Crystal	System	Functional	Remark	Result
Mn_5 adsorbed on TMS-functionalized α-cristobalite SiO2(101) (2.4 O-TMS and 2.4 OH groups per nm²)	putative global minimum, unreacted with the surface	rev-vdW-DF2	the same calculation in r2SCAN+rVV10 missed its lab check; may include a change of the surface itself; an atom lies within the surface; rests on an intact structure that is metastable against reacting with the surface	Eb/n relative to isolated gas-phase atoms (positive = bound) 1.43 eV; binding energy relative to separate adsorbed clusters of 3 and 2 atoms (positive if bound) 3.06 eV
Ni_3 on β-Si3N4(10-10) (4.5 NH2 nm⁻² and 4.5 NH nm⁻²)	putative global minimum, unreacted with the surface	rev-vdW-DF2	the same calculation in r2SCAN+rVV10 missed its lab check; may include a change of the surface itself; an atom lies within the surface; the program warned about an electronic state	Eb/n relative to isolated gas-phase atoms (positive = bound) 2.83 eV
a 4-atom Nb cluster on bare Si(100), with buckled dimers (p(2×2))	lowest form found, unreacted with the surface	PBEsol	the same calculation in r2SCAN+rVV10 missed its lab check; an atom lies within the surface; may include a change of the surface itself; the program warned about an electronic state; a cluster fell apart in this method; the flat form isn't level	Eb/n relative to isolated gas-phase atoms (positive = bound) 7.10 eV
supported Nb_6 cluster on a single layer of MoTe2	putative global minimum, unreacted with the surface	PBEsol	the same calculation in r2SCAN+rVV10 missed its lab check; the program warned about an electronic state	Eb/n relative to isolated gas-phase atoms (positive = bound) 5.34 eV